Simulation summary

Calculations on chalcopyrite BeSnP2 with r2SCAN+D3(BJ) yield an E_form of -0.3 eV per atom.

With PET-MAD-S 1.6 (machine-learned potential), we obtain for Ti3CN2 (Cmmm, #65) an E_form of -1.7 eV per atom.

With DFT-PBEsol, we obtain for CaCu5 (P6/mmm) an E_form of -0.1 eV per atom.

With DFT-PBEsol, we obtain for CsK3Cl2I2 (I4/mmm, #139) an E_form of -1.8 eV per atom.

With DFT-PBEsol, we obtain for Na2GeO3 (Cmc21, #36) (remark: doubtful: it includes the strain energy of another functional's geometry) an E_form of -1.8 eV per atom.

Calculations on TaSSe (P21/m, #11) with r2SCAN+D3(BJ) (remark: doubtful: it includes the strain energy of another functional's geometry) yield an E_form of -1.1 eV per atom.

Calculations on In2Sc2GaAlN6 (Cm, #8) with RPBE (remark: doubtful: it includes the strain energy of another functional's geometry) yield an E_form of -0.6 eV per atom.

With MACE-MPA-0 (machine-learned potential), we obtain for Cd2AsCl (P3m1) (remark: doubtful: it relaxed to a cell whose proportions differ from the given one's by over 8%) an E_form of -0.4 eV per atom.

Experiment gives TiSi (Pnma) a formation enthalpy of -0.85 eV/atom (298 K). Calculations on TiSi (Cmmm, #65) with DFT-PBE yield an E_form of -0.5 eV per atom.

With DFT-PBE, we obtain for CsKH2F4 (I422) (remark: doubtful: it includes the strain energy of another functional's geometry) an E_form of -2.3 eV per atom.

Calculations on Al6NP2As3 (Cm) with DFT-PBE (remark: doubtful: it includes the strain energy of another functional's geometry) yield an E_form of -0.5 eV per atom.

Calculations on In2SeS (R3m, #160) with rVV10 yield an E_form of -0.5 eV per atom.

Calculations on Tl3NSe3 (R3m) with DFT-r2SCAN (remark: doubtful: it includes the strain energy of another functional's geometry) yield an E_form of 0.1 eV per atom.

With revPBE, we obtain for ScTaO4 (Pc, #7) (remark: doubtful: it includes the strain energy of another functional's geometry) an E_form of -3.0 eV per atom.

With PBE+D3(BJ), we obtain for CuSnO2 (P4mm, #99) an E_form of -0.8 eV per atom.

With PW91, we obtain for PtIr2PdGe2Si2 (Pm, #6) an E_form of -0.5 eV per atom.

Experimentally, SiO2 (α-tridymite) has a formation enthalpy of -909 kJ/mol, or -3.14 eV/atom. Calculations on SiO2 (Pna21, #33) with DFT (LDA) (remark: doubtful: it includes the strain energy of another functional's geometry) yield an E_form of -3.0 eV per atom.

With DFT-PBEsol, we obtain for Ta3Ga2 (P4/mbm, #127) an E_form of -0.3 eV per atom.

With SevenNet-l3i5 (machine-learned potential), we obtain for Ce2ZrO6 (P-3m1, #164) an E_form of -3.4 eV per atom.

With DFT-PBEsol, we obtain for Cd12S9TeSe2 (P31m, #157) an E_form of -0.6 eV per atom.

With DFT-PBEsol, we obtain for TiMoSi2 (P21/m) an E_form of -0.6 eV per atom.

Measurements on CoPt (P4/mmm) find a formation enthalpy of -0.139 eV/atom (ordered). Calculations on CoPt (P2/m, #10) with SevenNet-l3i5 (machine-learned potential) yield an E_form of -0.1 eV per atom.

Calculations on LiNbO3-type GaFeO3 (R3c) with r2SCAN+rVV10 (remark: not the ground state; doubtful: it includes the strain energy of another functional's geometry) yield an E_form of -1.9 eV per atom.

With DFT-PBEsol, we obtain for Ag3Li2Cd (P-3m1, #164) an E_form of -0.2 eV per atom.

With revPBE+D3, we obtain for RbKSeBr3Cl3 (R3m, #160) (remark: doubtful: it includes the strain energy of another functional's geometry) an E_form of -1.3 eV per atom.

With DFT-PBE, we obtain for Ti2SiGe3 (P2/c, #13) (remark: doubtful: it includes the strain energy of another functional's geometry) an E_form of -0.4 eV per atom.

Calculations on Ag2ReTcO8 (I-4, #82) with DFT-PBEsol (remark: doubtful: it includes the strain energy of another functional's geometry) yield an E_form of -1.2 eV per atom.

With DFT-PBEsol, we obtain for GeHfSn2O8 (P-4m2) an E_form of -1.9 eV per atom.

Calculations on an ultrathin sheet of NbWSe4 (C2/m, #12) (1-layer slab) with DFT (LDA) (remark: doubtful: it includes the strain energy of another functional's geometry) yield an E_form of -0.6 eV per atom.

Calculations on Ti3TaNb2C6 (P2/m, #10) with SCAN (remark: doubtful: it includes the strain energy of another functional's geometry) yield an E_form of -0.9 eV per atom.

With DFT-PBE, we obtain for Ca2WSeO8 (I-4) an E_form of -2.1 eV per atom.

With PET-OMat-S (machine-learned potential), we obtain for Cd4Mg4Se3Te5 (Pm, #6) an E_form of -0.8 eV per atom.